Simulation summary

Formula; System; Theory; Remark; Net s spin on the atom (in its PAW sphere) [electrons]; Net p spin on the atom (in its PAW sphere) [electrons]
amorphous InGaZnO4 of low density (4.75 g/cm³); "O atom (neighbours Zn at 1.91 Å (which has 3 O), In at 2.07 Å (5 O), In at 2.15 Å (3 O); 2.88 Å from the defect) at an O vacancy holding one H (charge 0; as H on metal; the missing O was bonded to 2 In, 1 Ga and 1 Zn; nearest metals Zn at 2.0 Å, Ga at 2.2 Å, In at 2.6 Å, In at 2.9 Å and Ga at 3.2 Å)"; HSE06 on r2SCAN geometries; "a learned potential made the glass; this form is never the stable one in HSE06"; 0.015; 0.043